{"formula": "N₅Y₆", "sg": "C2/m", "xc": "r2SCAN", "Wulff shape elongation": 1.01, "flatness of the equilibrium crystal shape": 1.002, "Wulff area ratio A_{hkl}/A_total for the dominant form [%]": 66, "weighted surface energy γ̄ (Wulff shape) [J m-2]": 1.10, "E_f of a 5 nm nanoparticle [eV/atom]": -1.606, "Wulff shape sphericity Ψ": 0.81}
{"formula": "BaCuSe2", "sg": "P4/nmm", "xc": "r2SCAN+rVV10", "Wulff shape elongation": 1, "flatness of the equilibrium crystal shape": 1.24, "weighted surface energy γ̄ (Wulff shape) [J m-2]": 0.49, "E_f of a 5 nm nanoparticle [eV/atom]": -1.215, "Wulff shape sphericity Ψ": 0.881}